monoclinic TiNbSe4 (space group No. 10), -1% biaxial strain in the (001) plane / rVV10 / density of states within about 0.2 eV of the Fermi energy: 0.525 states/eV per atom / strain energy: 1.850 meV atom⁻¹ / half-trace of the in-plane stress tensor (compression negative): -1.403 GPa
Hf2Mn3Fe (space group R-3m) / HSEsol (remark: doubtful) / lowest zone-center optical phonon frequency (negative if imaginary): 97.56 cm⁻¹
trigonal InAl3P3Sb (space group No. 156) / SevenNet-0 (machine-learned potential) / K0: 65 GPa
monoclinic BaAg2SiSTe3 (space group No. 8) / DFT-PBEsol / lowest zone-center optical phonon frequency (negative if imaginary): 12.10 cm⁻¹